{"formula": "cubic InAlNb6", "sg": "Pm-3, cubic", "xc": "MACE-MPA-0 (machine-learned potential)", "formation energy from the elements [eV/atom]": -0.1}
{"formula": "rhombohedral Nb2TaC3", "sg": "R32, rhombohedral", "xc": "PET-MAD-S 1.6 (machine-learned potential)", "formation energy from the elements [eV/atom]": -0.3}